Calculated properties

crystal  system  method  remark  result
the aqueous cleavage of the Si-H bond of Si(SiH3)3-H (a cluster model of silicon) by HCl  3 further explicit waters, etchant at 1 mol/L, its parts already together, direct path with no adduct  r2SCAN-D4/SMD//B3LYP-D4  this method missed its lab check  Gibbs energy of activation at 25 °C taken as the largest increase from the reactants or any preceding minimum 96.0 kJ/mol; base-10 logarithm of the per-bond Eyring rate in s⁻¹ at 25 °C and a pre-associated etchant concentration of 1 mol L⁻¹ -4.0
the aqueous oxidation of the Ge-H bond of Ge(SiH3)F2-H (a cluster model of SiGe) by HO2⁻  3 further explicit waters, etchant at 1 mol/L, multistep oxidation  ωB97M-V/C-PCM//B3LYP-D4  this method missed its lab check; probably too high, as this functional overestimates saddles with a long O-O bond; ωB97M-V's barriers for Ge and SiGe are far above those from measured etch rates  largest free energy barrier at 25 °C measured from the reactants or any preceding on- or off-pathway minimum 127.1 kJ/mol; log10 of the reaction rate per bond in 1/s from the Eyring equation at 25 °C with 1 M etchant -9.5
aqueous cleavage of the B-O bond of [B(OH)2F-OSiH3]⁻ (a cluster model of borosilicate glass) by H3PO4  reactants plus 3 explicit H2O, etchant conc. 1 M, dissociative mechanism  ωB97M-V/SMD//B3LYP-D4  this method missed its lab check  Gibbs energy of activation at 25 °C taken as the largest increase from the reactants or any preceding minimum 32.5 kJ/mol; log10 of the reaction rate per bond in 1/s from the Eyring equation at 25 °C with 1 M etchant 7.1; Eyring log(k<sub>2</sub>/M⁻¹ s⁻¹) per bond at 25 °C and infinite dilution 7.1
aqueous cleavage of the B-O bond of B(OH)2-OSi(OH)3 (a cluster model of borosilicate glass) by HF with H3PO4  extra explicit H2O: 3, etchant: 1 mol/L, preassociated, mechanism: associative, path: alternative to lowest found  ωB97M-V/C-PCM//B3LYP-D4  this method missed its lab check  Gibbs energy of activation at 25 °C taken as the largest increase from the reactants or any preceding minimum 72.4 kJ/mol
aqueous Si(CH<sub>3</sub>)<sub>2</sub>(NH<sub>2</sub>)-NHSiH<sub>3</sub> + F⁻ reaction (Si–N cleavage, SiCN cluster model)  associative pathway, 3 additional explicit waters, etchant concentration 1 mol/L  PBE0-D3(BJ)/SMD//B3LYP-D4  this method missed its lab check; ωB97M-V's Si-N barriers are far below those from measured etch rates  Gibbs energy of activation at 25 °C taken as the largest increase from the reactants or any preceding minimum 93.9 kJ/mol; log10 of the reaction rate per bond in 1/s from the Eyring equation at 25 °C with 1 M etchant -3.6
hydrolysis of SiH<sub>2</sub>(GeH<sub>3</sub>)–GeH<sub>3</sub> (a cluster mimicking SiGe) at the Si–Ge bond promoted by NH<sub>3</sub>(aq)  3 added explicit waters, c(etchant) = 1 mol/L, associative path instead of the lowest path located  r2SCAN-D4/SMD//B3LYP-D4  this method missed its lab check; rough, as a constrained structure stands in for a saddle; ωB97M-V's barriers for Ge and SiGe are far above those from measured etch rates  Gibbs energy of activation at 25 °C taken as the largest increase from the reactants or any preceding minimum 74.4 kJ/mol
aqueous cleavage of the Sn-O bond of Sn(OH)3-OGa(OH)2(H2O) (a cluster model of an oxide of In, Ga, Zn or Sn, such as IGZO or ITO) by H3PO4  3 further explicit waters, etchant at 1 mol/L, a second alternative to the lowest path found, a path on which the metal first binds the new group  LC-ωPBE-D3(BJ)/SMD//B3LYP-D4  this method missed its lab check; the metal has fewer neighbors than in many solids, so may react far more easily than its film; the metal may hold too few waters; ωB97M-V's barriers on metals are below measured ones; forms with a further bridge, which can be much lower, were left out  Gibbs energy of activation at 25 °C taken as the largest increase from the reactants or any preceding minimum 54.6 kJ/mol
the aqueous cleavage of the Si-Ge bond of SiH(GeH3)(OH)-GeH3 (a cluster model of SiGe) by HF2⁻  3 further explicit waters, etchant at 1 mol/L, associative path  PBE0-D3(BJ)/SMD//B3LYP-D4  this method missed its lab check; a lower path may exist; ωB97M-V's barriers for Ge and SiGe are far above those from measured etch rates  Gibbs energy of activation at 25 °C taken as the largest increase from the reactants or any preceding minimum 59.4 kJ/mol; log10 of the reaction rate per bond in 1/s from the Eyring equation at 25 °C with 1 M etchant 2.4
splitting of the Si–Si bond of the Si model cluster SiH<sub>3</sub>-SiH<sub>3</sub> on reaction with the H<sub>2</sub>F<sub>3</sub>⁻ anion under aqueous conditions  3 added explicit waters, c(etchant) = 1 mol/L, associative path instead of the lowest path located  PBE0-D3(BJ)/SMD//B3LYP-D4  this method missed its lab check  Gibbs energy of activation at 25 °C taken as the largest increase from the reactants or any preceding minimum 100.2 kJ/mol
Si-H oxidation in Si(GeH<sub>3</sub>)<sub>3</sub>-H (SiGe model cluster) by CH3COOOH(aq)  3 additional explicit water molecules, 1 M etchant, single-step oxidation  LC-ωPBE-D3(BJ)/SMD//B3LYP-D4  this method missed its lab check; B3LYP-D4 and ωB97M-V disagree, so the saddle may be misplaced  Gibbs energy of activation at 25 °C taken as the largest increase from the reactants or any preceding minimum 160.1 kJ/mol; log10 of the reaction rate per bond in 1/s from the Eyring equation at 25 °C with 1 M etchant -15.2
aqueous cleavage of the Si-H bond of SiH(SiH3)2-H (a cluster model of silicon) by OH⁻ with N(CH3)4⁺  extra explicit H2O: 3, etchant: 1 mol/L, preassociated, mechanism: associative, path: alternative to lowest found  LC-ωPBE-D3(BJ)/SMD//B3LYP-D4  this method missed its lab check  Gibbs energy of activation at 25 °C taken as the largest increase from the reactants or any preceding minimum 82.4 kJ/mol
aqueous Si-F bond hydrolysis in the fluorinated SiO<sub>2</sub> cluster model Si(OSiH<sub>3</sub>)(OH)<sub>2</sub>-F with HF assistance  3 added explicit waters, c(etchant) = 1 mol/L, associative path instead of the lowest path located  LC-ωPBE-D3(BJ)/SMD//B3LYP-D4  this method missed its lab check  Gibbs energy of activation at 25 °C taken as the largest increase from the reactants or any preceding minimum 78.9 kJ/mol